Relaxed structures from a DFT study of F on Te's site in Bi3SbTe6 (R-3m)

They can include metastable forms and reference structures, such as a clean host or a free molecule. Learned potentials proposed many of the starting structures, and made any amorphous part.

A periodic cell (Bi18FSb6Te35, charge +1), relaxed in r2SCAN+rVV10 with forces of up to 0.11 eV/Å left:
60
Lattice="-4.3691 -2.5225 -10.4233 8.7383 5.045 -10.4233 0 -15.1351 0" pbc="T T T"
Sb 4.367 -7.59 -18.89
Bi 4.374 -0.008 -18.839
Te 4.394 -10.045 -17.135
Te 2.255 -6.369 -17.105
Te 2.156 1.244 -17.132
Te 4.365 -2.52 -17.043
Te 0.013 -5.045 -14.319
Te 0.061 -12.674 -14.175
Te 2.28 -8.857 -14.172
Te 6.471 -8.855 -14.185
Te 4.374 -5.114 -14.231
Te 2.161 -1.178 -14.178
Te 6.576 -1.166 -14.17
F 4.359 2.494 -13.002
Bi -2.197 -11.364 -12.535
Bi 0.037 -7.55 -12.546
Sb 4.389 -7.556 -12.498
Bi -2.164 -3.814 -12.545
Bi 2.174 -3.786 -12.535
Bi 6.585 -3.761 -12.543
Sb -0.007 -0.005 -12.502
Bi 2.215 -11.384 -12.329
Bi 4.356 0.054 -12.333
Bi 6.509 3.754 -12.323
Te 8.658 4.998 -10.552
Te -2.202 -13.869 -10.467
Te 0.075 -10.138 -10.534
Te -2.16 -6.319 -10.466
Te 2.194 -6.281 -10.465
Te 6.555 -6.28 -10.465
Te -0.002 -2.547 -10.47
Te 4.368 -2.434 -10.53
Te 4.366 -10.048 -10.393
Te 2.14 1.236 -10.384
Te 6.592 1.233 -10.392
Sb -0.018 -5.038 -8.468
Bi -0.037 -12.613 -8.379
Bi -2.249 -8.801 -8.359
Bi 2.152 -8.815 -8.369
Bi 6.548 -8.824 -8.417
Bi 4.36 -5.113 -8.363
Bi 2.167 -1.294 -8.379
Bi 6.55 -1.299 -8.367
Bi -2.133 -1.234 -8.384
Sb 4.365 2.518 -8.415
Te -2.256 -11.383 -6.687
Te 2.238 -11.377 -6.685
Te -0.016 -7.48 -6.683
Te -2.125 -3.786 -6.709
Te 2.118 -3.831 -6.686
Te 4.378 0.056 -6.682
Te 4.37 -7.574 -6.625
Te -0.004 -0.003 -6.619
Te 0.004 -10.081 -3.9
Te 2.133 -6.271 -3.81
Te -0.062 -2.584 -3.762
Te 2.241 1.292 -3.807
Bi -0.015 -12.58 -2.121
Sb 0.024 -5.036 -2.077
Te 0.029 -7.574 -0.041

A periodic cell (Bi18FSb6Te35, charge +3), relaxed in r2SCAN+rVV10 with forces of up to 0.10 eV/Å left:
60
Lattice="-4.3691 -2.5225 -10.4233 8.7383 5.045 -10.4233 0 -15.1351 0" pbc="T T T"
Sb 4.309 -7.704 -18.919
Bi 4.329 0.003 -18.77
Te 4.336 -10.096 -17.128
Te 2.231 -6.483 -17.058
Te 2.111 1.208 -17.093
Te 4.334 -2.502 -16.998
Te 6.392 -8.315 -14.871
Te -0.024 -5.088 -14.316
Te 2.181 -8.856 -14.164
Te 4.3 -5.051 -14.205
Te 6.578 -1.26 -14.15
Te 0.025 -12.709 -14.135
Te 2.124 -1.264 -14.143
F 5.774 -10.243 -13.648
Sb 4.335 -7.481 -12.678
Bi -2.156 -3.792 -12.57
Bi -2.246 -11.402 -12.475
Bi -0.031 -7.553 -12.526
Bi 2.09 -3.859 -12.461
Bi 6.613 -3.817 -12.481
Sb -0.01 -0.013 -12.467
Bi 2.036 -11.287 -12.264
Bi 4.331 -0.259 -12.277
Bi 6.684 3.581 -12.055
Te -2.282 -13.964 -10.496
Te -0.022 -10.156 -10.458
Te 2.255 -6.396 -10.52
Te 4.353 -2.596 -10.464
Te 4.355 -10.149 -10.36
Te -2.188 -6.354 -10.389
Te 6.558 -6.329 -10.424
Te -0.034 -2.592 -10.405
Te 2.14 1.198 -10.404
Te 6.558 1.088 -10.321
Bi 6.503 -8.896 -8.406
Bi -2.25 -8.628 -8.355
Sb -0.002 -5.028 -8.428
Sb 4.354 2.474 -8.445
Bi -0.031 -12.724 -8.344
Bi 2.163 -8.916 -8.334
Bi 4.341 -5.234 -8.285
Bi -2.132 -1.263 -8.306
Bi 2.167 -1.328 -8.339
Bi 6.539 -1.396 -8.239
Te 2.229 -11.466 -6.682
Te -0.013 -7.51 -6.662
Te 2.109 -3.87 -6.653
Te -2.106 -3.845 -6.678
Te -2.23 -11.43 -6.605
Te 4.344 -7.697 -6.57
Te 0.018 -0.064 -6.558
Te 4.366 -0.01 -6.639
Te 0.017 -10.067 -3.915
Te 2.104 -6.338 -3.794
Te 2.243 1.271 -3.817
Te -0.057 -2.61 -3.709
Bi -0.069 -12.576 -2.265
Sb 0.018 -5.122 -2.076
Te -0.001 -0.023 -0.052
Te 0.008 -7.615 -0.029

A periodic cell (Bi18FSb6Te35, charge -1), relaxed in r2SCAN+rVV10 with forces of up to 0.13 eV/Å left:
60
Lattice="-4.3691 -2.5225 -10.4233 8.7383 5.045 -10.4233 0 -15.1351 0" pbc="T T T"
Sb 4.333 -7.589 -18.869
Bi 4.341 -0.045 -18.887
Te 4.378 -10.023 -17.121
Te 2.232 -6.355 -17.105
Te 4.385 -2.528 -17.093
Te 2.156 1.232 -17.136
Te 0.048 -12.708 -14.163
Te 2.299 -8.95 -14.178
Te 6.535 -8.745 -14.19
Te 0.024 -5.089 -14.24
Te 4.349 -5.106 -14.202
Te 2.082 -1.224 -14.174
Te 6.488 -1.114 -14.165
F 4.764 -11.694 -13.631
Bi 2.558 -11.831 -12.601
Sb -0.046 -15.153 -12.479
Bi -2.142 -11.324 -12.468
Bi 0.072 -7.656 -12.525
Sb 4.349 -7.599 -12.516
Bi -2.16 -3.82 -12.496
Bi 2.183 -3.792 -12.465
Bi 6.525 -3.692 -12.518
Bi 4.106 0.289 -12.498
Bi 6.595 -11.233 -12.385
Te -4.334 -17.618 -10.46
Te -2.172 -6.327 -10.472
Te 6.493 1.282 -10.464
Te -2.188 -13.843 -10.423
Te 0.062 -10.162 -10.437
Te 4.351 -10.121 -10.411
Te 2.175 -6.338 -10.445
Te 6.543 -6.284 -10.448
Te -0.005 -2.546 -10.43
Te 4.323 -2.5 -10.408
Te 2.089 1.206 -10.325
Bi -2.147 -8.86 -8.489
Bi 4.355 -5.002 -8.461
Bi -2.164 -16.372 -8.362
Sb 4.355 -12.617 -8.37
Bi 6.501 -8.82 -8.426
Sb -0.039 -5.058 -8.444
Bi 6.559 -1.275 -8.387
Bi -0.058 -12.589 -8.308
Bi 2.171 -8.81 -8.346
Bi 2.165 -1.322 -8.304
Te -2.29 -11.347 -6.666
Te -0.035 -7.496 -6.682
Te -2.157 -3.811 -6.717
Te 4.38 0.04 -6.653
Te -0.017 -15.142 -6.555
Te 2.229 -11.375 -6.641
Te 4.373 -7.569 -6.622
Te 2.104 -3.883 -6.65
Te 2.216 -13.85 -3.777
Te 0.002 -10.016 -3.825
Te 2.116 -6.281 -3.783
Te -0.046 -2.565 -3.776
Bi 0.007 -12.523 -2.069
Sb -0.062 -5.016 -2.085
Te -0.012 -7.561 -0.042

A periodic cell (Bi18FSb6Te35, atomic moments summing to 0.7 μB), relaxed in r2SCAN+rVV10 with forces of up to 0.11 eV/Å left:
60
Lattice="-4.3691 -2.5225 -10.4233 8.7383 5.045 -10.4233 0 -15.1351 0" pbc="T T T"
Sb 4.373 -7.583 -18.869
Bi 4.346 -0.012 -18.86
Te 4.403 -10.03 -17.12
Te 2.252 -6.36 -17.11
Te 4.367 -2.528 -17.061
Te 2.155 1.231 -17.123
Te 0.001 -5.048 -14.292
Te 0.067 -12.664 -14.18
Te 2.27 -8.837 -14.171
Te 6.479 -8.817 -14.181
Te 4.374 -5.119 -14.218
Te 2.146 -1.222 -14.193
Te 6.578 -1.208 -14.178
F 4.436 -12.01 -13.249
Sb 0.019 -15.119 -12.487
Bi -2.176 -11.346 -12.518
Bi 0.021 -7.552 -12.527
Sb 4.388 -7.545 -12.474
Bi -2.188 -3.795 -12.518
Bi 2.174 -3.799 -12.515
Bi 6.581 -3.778 -12.513
Bi 4.355 0.042 -12.496
Bi 2.255 -11.34 -12.371
Bi 6.469 -11.326 -12.364
Te -2.19 -13.866 -10.464
Te 0.068 -10.137 -10.506
Te 8.693 -10.105 -10.495
Te -2.178 -6.32 -10.47
Te 0 -2.545 -10.464
Te 4.356 -2.483 -10.482
Te 4.365 -10.049 -10.359
Te 2.184 -6.308 -10.447
Te 6.554 -6.302 -10.449
Te 2.18 1.234 -10.408
Te 6.544 1.249 -10.432
Bi -0.001 -12.627 -8.399
Sb 4.359 -12.614 -8.409
Bi -2.226 -8.818 -8.381
Bi 6.528 -8.803 -8.377
Sb -0.025 -5.031 -8.442
Bi 4.349 -5.014 -8.426
Bi 2.168 -1.284 -8.38
Bi 6.543 -1.288 -8.384
Bi -2.159 -1.247 -8.407
Bi 2.167 -8.792 -8.341
Te -2.237 -11.388 -6.694
Te 2.239 -11.39 -6.681
Te -0.028 -7.479 -6.674
Te -2.145 -3.798 -6.715
Te 2.105 -3.841 -6.674
Te 4.376 0.043 -6.678
Te 4.362 -7.563 -6.611
Te -0.009 -0.01 -6.626
Te 0.005 -10.08 -3.866
Te 2.124 -6.266 -3.801
Te -0.076 -2.574 -3.759
Te 2.246 1.296 -3.784
Bi -0.001 -12.585 -2.09
Sb 0.002 -5.018 -2.065
Te 0.023 -7.574 -0.039

A periodic cell (Bi18FSb6Te35, charge +1), relaxed in r2SCAN+rVV10 with forces of up to 0.13 eV/Å left:
60
Lattice="-4.3691 -2.5225 -10.4233 8.7383 5.045 -10.4233 0 -15.1351 0" pbc="T T T"
Sb 4.356 -7.57 -18.824
Bi 4.341 -0.061 -18.682
Te 2.244 -6.308 -17.11
Te 4.364 -9.98 -17.011
Te 4.361 -2.503 -17.02
Te 2.089 1.207 -17.029
Te 4.444 -12.564 -14.208
Te 6.444 -8.771 -14.249
Te -0.084 -4.995 -14.177
Te 0.033 -12.658 -14.145
Te 2.21 -8.754 -14.126
Te 4.322 -5.097 -14.137
Te 6.624 -1.274 -14.132
Te 2.156 -1.208 -14.149
Bi 2.248 -11.322 -12.457
Bi 6.684 -11.272 -12.535
Bi -2.293 -3.714 -12.525
Bi 4.422 0.048 -12.455
Bi -2.181 -11.396 -12.424
Bi -0.041 -7.519 -12.428
Sb 4.362 -7.549 -12.411
Bi 2.134 -3.756 -12.432
Bi 6.566 -3.836 -12.428
Sb 0.047 0.024 -12.411
Te -2.208 -13.933 -10.406
Te 2.184 -13.872 -10.423
Te -4.369 -10.092 -10.421
Te 0.001 -10.093 -10.399
Te 4.435 -10.083 -10.402
Te 6.575 -6.362 -10.402
Te -2.227 -6.252 -10.406
Te 2.177 -6.299 -10.417
Te -0.074 -2.514 -10.406
Te 4.362 -2.516 -10.402
Te 6.586 1.319 -10.404
Bi -0.035 -12.606 -8.401
Bi -2.18 -8.808 -8.424
Bi 2.178 -8.844 -8.41
Sb -0.01 -5.052 -8.396
Bi 4.384 -5.043 -8.421
Bi 2.157 -1.292 -8.41
Bi 6.532 -1.251 -8.415
Sb 4.346 2.508 -8.397
Bi 6.481 -8.816 -8.258
Bi -2.145 -16.367 -8.208
Te 2.217 -11.38 -6.68
Te -2.249 -11.343 -6.699
Te 0.023 -7.512 -6.68
Te 2.15 -3.837 -6.695
Te 4.352 0.043 -6.685
Te -0.013 -15.136 -6.56
Te 4.379 -7.578 -6.596
Te -2.1 -3.836 -6.589
Te 2.275 -13.818 -3.814
Te -0.007 -2.638 -3.828
Te 0.007 -10.186 -3.75
Te 2.115 -6.312 -3.715
Bi 0.012 -12.716 -2.104
Sb 0.009 -5.058 -1.996
F -0.041 -0.067 -1.194

A periodic cell (Bi18FSb6Te35, charge +3), relaxed in r2SCAN+rVV10:
60
Lattice="-4.3691 -2.5225 -10.4233 8.7383 5.045 -10.4233 0 -15.1351 0" pbc="T T T"
Te 4.376 -5.102 -20.776
Sb 4.416 -7.4 -18.693
Bi 4.319 -0.061 -18.729
Te 2.257 -6.257 -17.07
Te 2.046 1.173 -17.092
Te 4.37 -2.468 -17.048
Te 4.727 -9.786 -16.568
Te 6.283 -8.881 -14.473
Te -0.006 -12.69 -14.209
Te 6.615 -1.291 -14.151
Te 2.143 -1.232 -14.178
Te 4.4 2.477 -14.222
Te 2.15 -8.742 -14.126
Te 4.292 -5.072 -14.125
Te -0.151 -4.974 -14.135
Bi 2.153 -11.391 -12.582
Bi 6.626 3.755 -12.564
Bi -2.175 -11.342 -12.456
Bi -2.353 -3.699 -12.486
Bi 4.378 -0.017 -12.469
Bi -0.074 -7.5 -12.407
Sb 4.248 -7.492 -12.443
Bi 6.555 -3.833 -12.437
Bi 2.087 -3.735 -12.415
Sb 0.048 -0.02 -12.422
Te -2.238 -13.965 -10.477
Te 2.148 -13.891 -10.457
Te 6.575 1.299 -10.452
Te 0.022 -10.098 -10.389
Te 4.435 -10.11 -10.375
Te 6.575 -6.356 -10.41
Te 2.207 -6.299 -10.421
Te -2.226 -6.245 -10.415
Te -0.114 -2.495 -10.377
Te 4.377 -2.537 -10.413
Bi 6.355 -8.919 -8.511
Bi 0.046 -12.573 -8.356
Bi -2.153 -8.751 -8.445
Bi 2.152 -8.818 -8.401
Bi 4.437 -5.054 -8.409
Sb 0.007 -5.03 -8.364
Bi 2.193 -1.317 -8.428
Bi 6.539 -1.237 -8.418
Sb 4.339 2.435 -8.377
Bi -2.048 -1.221 -8.094
Te 2.217 -11.4 -6.659
Te -2.179 -11.243 -6.672
Te 4.45 -7.627 -6.668
Te 0.042 -7.497 -6.661
Te 2.182 -3.846 -6.691
Te 4.341 0.013 -6.666
Te -2.103 -3.844 -6.596
Te 0.118 -0.006 -6.544
Te 2.266 -13.817 -3.791
Te -0.018 -2.673 -3.823
Te 0.037 -10.162 -3.734
Te 2.147 -6.306 -3.749
Bi 0.17 -12.61 -1.974
Sb -0.007 -5.06 -2.046
F -0.146 -15.187 -1.205

A periodic cell (Bi18FSb6Te35, charge -1), relaxed in r2SCAN+rVV10:
60
Lattice="-4.3691 -2.5225 -10.4233 8.7383 5.045 -10.4233 0 -15.1351 0" pbc="T T T"
F 4.357 -12.614 -19.559
Sb 4.339 -7.537 -18.833
Bi 4.347 0.106 -18.736
Te 2.244 -6.295 -17.125
Te 4.352 -2.442 -17.094
Te 2.087 -13.919 -17.005
Te 4.372 -9.957 -17.033
Te 6.5 -8.778 -14.276
Te 0.015 -12.659 -14.155
Te 4.389 -12.592 -14.224
Te 4.35 -5.106 -14.171
Te -0.055 -4.999 -14.235
Te 2.139 -1.216 -14.155
Te 2.228 -8.768 -14.145
Te 6.625 -1.244 -14.146
Bi 6.678 -11.273 -12.609
Bi -2.242 -11.408 -12.5
Bi -0.041 -7.46 -12.517
Bi 6.615 -3.856 -12.512
Bi 2.095 -3.799 -12.51
Bi 4.416 0.02 -12.452
Sb 0.026 -15.11 -12.398
Bi 2.22 -11.31 -12.448
Sb 4.389 -7.546 -12.431
Bi -2.582 -3.472 -12.399
Te -2.241 -13.945 -10.453
Te 6.626 -6.378 -10.458
Te 2.2 -6.309 -10.453
Te -2.222 -6.194 -10.458
Te -0.095 -2.526 -10.453
Te 2.182 -13.869 -10.433
Te -0.012 -10.078 -10.429
Te 4.45 -10.089 -10.433
Te 4.367 -2.526 -10.434
Te 6.584 1.343 -10.433
Bi -0.086 -12.625 -8.455
Bi 2.2 -8.854 -8.454
Bi -2.204 -8.735 -8.466
Bi 4.433 -5.096 -8.468
Bi 2.123 -1.318 -8.456
Bi 6.528 -1.224 -8.453
Sb 4.329 -12.63 -8.385
Sb 0.002 -5.078 -8.407
Bi -2.28 -16.447 -8.313
Bi 6.632 -8.891 -8.316
Te -0.072 -15.172 -6.676
Te 2.189 -11.385 -6.718
Te -2.257 -11.305 -6.736
Te 4.428 -7.613 -6.675
Te 0.033 -7.516 -6.698
Te 2.176 -3.858 -6.74
Te 4.332 0.032 -6.711
Te -2.074 -3.836 -6.604
Te 2.292 -13.807 -3.849
Te 0.009 -10.152 -3.801
Te 0.015 -2.583 -3.849
Te 2.11 -6.281 -3.742
Bi 0.065 -13.071 -1.993
Sb 0.021 -5.022 -2.001
Te -0.003 -7.539 -0.03

A periodic cell (Bi18FSb6Te35, atomic moments summing to 0.5 μB), relaxed in r2SCAN+rVV10:
60
Lattice="-4.3691 -2.5225 -10.4233 8.7383 5.045 -10.4233 0 -15.1351 0" pbc="T T T"
F 4.356 -12.608 -19.606
Sb 4.346 -7.543 -18.84
Bi 4.341 0.124 -18.76
Te 2.238 -6.291 -17.125
Te 4.351 -2.425 -17.097
Te 2.091 -13.917 -17.02
Te 4.358 -9.975 -17.032
Te 6.462 -8.767 -14.288
Te 0.015 -12.653 -14.156
Te 4.407 -12.582 -14.235
Te 2.207 -8.76 -14.153
Te 4.333 -5.099 -14.163
Te -0.077 -4.992 -14.206
Te 6.617 -1.263 -14.151
Te 2.147 -1.218 -14.158
Bi 6.651 -11.286 -12.607
Bi 2.22 -11.304 -12.45
Bi -0.044 -7.522 -12.452
Bi 6.564 -3.831 -12.452
Bi -2.32 -3.662 -12.528
Bi 4.419 0.018 -12.452
Sb 0.028 -15.11 -12.432
Bi -2.195 -11.383 -12.446
Sb 4.371 -7.551 -12.443
Bi 2.144 -3.766 -12.448
Te 6.595 -6.361 -10.451
Te -2.221 -6.233 -10.453
Te -2.236 -13.932 -10.448
Te 2.178 -13.871 -10.436
Te -0.008 -10.081 -10.441
Te 4.438 -10.094 -10.443
Te 2.184 -6.309 -10.438
Te -0.084 -2.528 -10.447
Te 4.365 -2.522 -10.442
Te 8.73 -2.508 -10.439
Te 6.575 1.333 -10.441
Bi -0.07 -12.638 -8.426
Sb 4.33 -12.628 -8.411
Bi 2.219 -8.852 -8.434
Bi -2.209 -8.758 -8.435
Sb -0.002 -5.067 -8.414
Bi 4.412 -5.09 -8.434
Bi 2.119 -1.299 -8.428
Bi 6.545 -1.21 -8.435
Bi -2.303 -16.456 -8.315
Bi 6.637 -8.9 -8.335
Te -0.081 -15.176 -6.665
Te 2.199 -11.395 -6.709
Te -2.26 -11.322 -6.724
Te 4.436 -7.617 -6.672
Te 0.033 -7.522 -6.7
Te 2.162 -3.855 -6.73
Te 4.33 0.043 -6.713
Te -2.099 -3.834 -6.605
Te 2.284 -13.809 -3.859
Te 0 -2.619 -3.863
Te 0.004 -10.171 -3.782
Te 2.111 -6.298 -3.736
Bi 0.031 -12.778 -2.104
Sb 0.006 -5.038 -2.018

A periodic cell (Bi18FSb6Te35, charge +2, atomic moments summing to 0.6 μB), relaxed in r2SCAN+rVV10 with forces of up to 0.11 eV/Å left:
60
Lattice="-4.3691 -2.5225 -10.4233 8.7383 5.045 -10.4233 0 -15.1351 0" pbc="T T T"
Sb 4.361 -7.551 -18.824
Bi 4.366 0.04 -18.841
Te 2.122 -13.908 -17.111
Te 4.386 -10.023 -17.106
Te 2.25 -6.299 -17.099
Te 4.372 -2.385 -17.109
Te 0.031 -12.669 -14.17
Te 2.235 -8.778 -14.175
Te 6.49 -8.811 -14.173
Te 4.335 -5.098 -14.178
Te -0.114 -4.981 -14.169
Te 2.155 -1.207 -14.171
Te 6.622 -1.247 -14.175
Te 4.5 2.596 -14.149
Bi -2.184 -11.372 -12.456
Bi 2.215 -11.324 -12.454
Bi -0.016 -7.562 -12.463
Sb 4.36 -7.553 -12.457
Bi 2.169 -3.774 -12.456
Bi 6.554 -3.804 -12.463
Sb 0.03 0.016 -12.45
Bi 4.409 0.012 -12.453
Bi -2.208 -3.761 -12.43
Bi 6.605 3.813 -12.421
F -4.351 -17.629 -10.404
Te -2.19 -13.886 -10.436
Te 0.001 -10.092 -10.424
Te 4.383 -10.09 -10.421
Te -2.182 -6.31 -10.427
Te 2.184 -6.306 -10.425
Te 6.552 -6.303 -10.423
Te -0.012 -2.524 -10.432
Te 4.37 -2.523 -10.427
Te 2.186 1.261 -10.425
Te 6.562 1.274 -10.418
Bi -0.038 -12.628 -8.395
Bi 6.587 -8.851 -8.421
Bi -2.182 -8.811 -8.386
Bi 2.202 -8.841 -8.395
Sb 0.009 -5.061 -8.399
Bi 4.385 -5.053 -8.385
Bi -2.25 -1.298 -8.448
Bi 2.153 -1.288 -8.396
Bi 6.554 -1.241 -8.396
Sb 4.339 2.505 -8.407
Te -2.252 -11.368 -6.678
Te 2.218 -11.408 -6.681
Te 4.485 -7.635 -6.683
Te 0.037 -7.515 -6.674
Te -2.119 -3.8 -6.678
Te 2.134 -3.835 -6.677
Te -0.14 -0.081 -6.712
Te 4.339 0.056 -6.683
Te 2.121 -6.313 -3.754
Te -0.001 -10.235 -3.736
Te -0.013 -2.589 -3.75
Te 2.247 1.295 -3.738
Bi 0.006 -12.658 -1.996
Sb 0.007 -5.059 -2.034
Te 0.001 -7.568 -0.002

A periodic cell (Bi18FSb6Te35, charge +1), relaxed in r2SCAN+rVV10 with forces of up to 0.12 eV/Å left:
60
Lattice="-4.3691 -2.5225 -10.4233 8.7383 5.045 -10.4233 0 -15.1351 0" pbc="T T T"
Te 4.365 -5.059 -20.819
Sb 4.392 -7.563 -18.885
Bi 4.348 -0.032 -18.785
Te 2.103 -13.918 -17.109
Te 4.41 -10.053 -17.082
Te 2.274 -6.382 -17.116
Te 4.342 -2.567 -17.047
Te 0.008 -5.106 -14.307
Te 2.173 -1.231 -14.251
Te 4.41 2.528 -14.193
Te 0.002 -12.773 -14.134
Te 2.235 -8.844 -14.134
Te 6.475 -8.769 -14.127
Te 4.286 -5.077 -14.117
Te 6.635 -1.222 -14.135
Sb 0.022 -0.083 -12.573
Bi -2.024 -3.733 -12.524
Bi 2.054 -3.733 -12.506
Bi 6.609 3.799 -12.454
Bi -2.199 -11.406 -12.417
Bi 2.219 -11.399 -12.415
Bi 0.011 -7.578 -12.431
Sb 4.335 -7.536 -12.412
Bi 6.522 -3.775 -12.433
Bi 4.408 0.019 -12.427
F -0.02 -2.692 -11.603
Te -2.167 -13.928 -10.396
Te 0.001 -10.108 -10.412
Te 4.373 -10.116 -10.396
Te -2.153 -6.27 -10.399
Te 2.157 -6.282 -10.405
Te 6.553 -6.313 -10.414
Te -4.289 -2.534 -10.399
Te 4.293 -2.529 -10.401
Te 2.168 1.199 -10.397
Te 6.557 1.254 -10.414
Bi -0.008 -12.634 -8.367
Sb 4.326 -12.602 -8.45
Bi 6.555 -8.861 -8.406
Bi -2.226 -8.835 -8.412
Bi 2.213 -8.822 -8.424
Bi 4.36 -5.07 -8.369
Bi 6.538 -1.311 -8.396
Bi -2.217 -16.395 -8.256
Sb -0.031 -5.097 -8.247
Bi 2.198 -1.245 -8.213
Te -2.24 -11.37 -6.689
Te 2.239 -11.356 -6.701
Te 0.003 -7.475 -6.66
Te 4.399 -7.598 -6.632
Te -2.17 -3.848 -6.571
Te 2.169 -3.844 -6.566
Te 4.349 0.038 -6.633
Te -0.007 -15.105 -6.51
Te 2.203 -13.84 -3.83
Te -0.034 -10.092 -3.767
Te 2.145 -6.329 -3.703
Te 0.076 -2.561 -3.717
Bi 0 -12.605 -2.006
Sb 0.062 -5.019 -2.009

A periodic cell (Bi18FSb6Te35, charge +3), relaxed in r2SCAN+rVV10 with forces of up to 0.13 eV/Å left:
60
Lattice="-4.3691 -2.5225 -10.4233 8.7383 5.045 -10.4233 0 -15.1351 0" pbc="T T T"
Te 4.361 -5.035 -20.808
Sb 4.432 -7.561 -18.935
Bi 4.277 0.017 -18.786
Te 2.08 -13.906 -17.099
Te 4.437 -10.057 -17.12
Te 2.361 -6.369 -17.108
Te 4.342 -2.529 -17.012
Te -0.154 -5.192 -14.573
Te 4.374 -12.598 -14.24
Te 2.151 -1.244 -14.207
Te 6.598 -1.214 -14.19
Te -0.018 -12.775 -14.133
Te 2.244 -8.852 -14.137
Te 6.468 -8.763 -14.148
Te 4.292 -5.033 -14.071
Sb -0.005 -0.068 -12.58
Bi 6.539 -11.343 -12.466
Bi 0.021 -7.644 -12.469
Bi -2.1 -3.725 -12.524
Bi 4.362 0.072 -12.451
Bi -2.211 -11.405 -12.4
Bi 2.219 -11.403 -12.421
Sb 4.345 -7.546 -12.432
Bi 6.588 -3.792 -12.446
Bi 2.225 -3.669 -12.294
F -0.146 -2.894 -11.509
Te 4.262 -2.526 -10.465
Te -2.173 -13.905 -10.409
Te 0.006 -10.073 -10.418
Te 4.363 -10.085 -10.41
Te 2.163 -6.292 -10.412
Te 6.539 -6.281 -10.387
Te -4.297 -2.529 -10.448
Te 2.156 1.195 -10.37
Te 6.526 1.25 -10.44
Te -2.112 -6.241 -10.342
Sb 4.326 -12.562 -8.478
Sb -0.204 -5.193 -8.5
Bi -0.006 -12.626 -8.356
Bi -2.219 -8.897 -8.365
Bi 6.562 -8.851 -8.4
Bi 2.229 -8.807 -8.389
Bi -2.214 -16.403 -8.306
Bi 4.491 -5.066 -8.274
Bi 6.619 -1.24 -8.311
Bi 2.249 -1.141 -8.134
Te -2.243 -11.38 -6.657
Te 2.23 -11.348 -6.69
Te -0.016 -7.43 -6.716
Te -2.218 -3.855 -6.66
Te 4.431 -7.584 -6.6
Te 4.398 0.165 -6.623
Te -0.012 -15.094 -6.519
Te 2.563 -3.598 -6.163
Te 2.181 -13.844 -3.824
Te -0.026 -10.065 -3.801
Te -0.028 -2.545 -3.753
Te 2.131 -6.353 -3.718
Sb -0.042 -5.032 -2.178
Bi -0.004 -12.598 -2.042

A periodic cell (Bi18FSb6Te35, charge -1), relaxed in r2SCAN+rVV10:
60
Lattice="-4.3691 -2.5225 -10.4233 8.7383 5.045 -10.4233 0 -15.1351 0" pbc="T T T"
Sb 4.402 -7.66 -18.759
Bi 4.335 -0.015 -18.835
Te 2.118 -13.897 -17.11
Te 4.441 -10.045 -17.113
Te 2.249 -6.353 -17.104
Te 4.355 -2.527 -17.047
Te 0.003 -5.093 -14.288
Te 2.173 -1.211 -14.264
Te 4.416 -12.558 -14.17
Te 0.005 -12.745 -14.122
Te 2.233 -8.816 -14.126
Te 6.449 -8.747 -14.097
Te 4.292 -5.057 -14.1
Te 6.655 -1.214 -14.119
Sb 0.016 -0.089 -12.559
Bi -2.069 -3.728 -12.524
Bi 2.08 -3.712 -12.507
Bi 4.403 0.033 -12.466
Bi -2.192 -11.442 -12.362
Bi 2.231 -11.364 -12.384
Bi 6.615 -11.282 -12.388
Bi 0.017 -7.576 -12.439
Bi 6.551 -3.746 -12.397
Sb 4.3 -7.516 -12.335
F 0.001 -2.521 -11.71
Te -2.162 -13.973 -10.376
Te -4.357 -10.073 -10.418
Te -0.001 -10.105 -10.389
Te 4.372 -10.077 -10.408
Te 6.534 -6.293 -10.39
Te -2.138 -6.234 -10.391
Te 2.125 -6.234 -10.385
Te -4.26 -2.505 -10.38
Te 4.291 -2.506 -10.401
Te 2.164 1.2 -10.396
Te 6.555 1.268 -10.399
Bi -1.697 -1.603 -8.473
Bi -0.023 -12.65 -8.385
Sb 4.325 -12.606 -8.421
Bi 4.341 -5.056 -8.374
Bi 6.546 -1.292 -8.384
Bi -2.143 -8.778 -8.337
Bi 2.149 -8.764 -8.33
Bi 6.635 -8.788 -8.337
Sb -0.074 -4.6 -8.336
Bi 2.075 -1.298 -8.22
Te -2.237 -11.38 -6.668
Te 2.231 -11.366 -6.696
Te 4.363 0.066 -6.67
Te 4.382 -7.563 -6.611
Te 0.003 -7.491 -6.645
Te -0.022 -15.138 -6.504
Te -2.192 -3.811 -6.539
Te 2.131 -3.799 -6.54
Te 2.185 -13.821 -3.825
Te -0.027 -10.078 -3.766
Te 2.137 -6.338 -3.67
Te 0.071 -2.542 -3.679
Bi -0.007 -12.57 -2.015
Sb 0.093 -5.042 -1.92
